Simulation summary

monoclinic HfO2 (P21/c), C on O's site next to W on Hf's site, charge -2, spin 1, on the O site with 4 Hf at a mean 2.20 Å, about C1 symmetry, nucleus: Hf with 7 O at 2.02 to 2.31 Å, 3.29 Å from the atom with the most spin / HSE06 hybrid DFT (remark: hardly checked against measurements for such a metal; the isotropic part lacks core polarization) / isotropic ¹⁷⁷Hf hyperfine coupling a: 7.01 MHz / axial ¹⁷⁷Hf hyperfine coupling b (A∥ = a + 2b): 0.17 MHz